{"compound": "LiC", "space_group": "No. 71", "system": "under uniaxial strain of +3% in the [001] direction", "method": "GGA-PBE", "maximum first-shell bond length around lithium [angstrom]": 2.632, "mean lateral strain ε_lat [%]": -0.403}
{"compound": "CoLiF4", "space_group": "No. 14", "system": "under uniaxial strain of -2% in the [100] direction", "method": "GGA-PBE", "remark": "not the ground state", "maximum first-shell bond length around lithium [angstrom]": 2.118, "mean lateral strain ε_lat [%]": 0.563}
{"compound": "W2CuLi2O8", "space_group": "No. 2", "method": "GGA-PBE", "maximum first-shell bond length around lithium [angstrom]": 2.191}
{"compound": "TiNiLi2S4", "space_group": "No. 10", "system": "under uniaxial strain of +2% in the [001] direction", "method": "GGA-PBEsol", "maximum first-shell bond length around lithium [angstrom]": 2.962, "mean lateral strain ε_lat [%]": -0.439}
{"compound": "MnLi2F4", "space_group": "No. 65", "system": "+1% (001) biaxial strain", "method": "GGA-PBEsol", "maximum first-shell bond length around lithium [angstrom]": 1.944, "out-of-plane strain ε⊥ for the (001) orientation [%]": -0.864}
{"compound": "LiTaO3", "space_group": "Cmcm", "system": "-1% biaxial strain in the (100) plane", "method": "GGA-PBEsol", "maximum first-shell bond length around lithium [angstrom]": 2.062, "out-of-plane strain ε⊥ for the (100) orientation [%]": 0.851}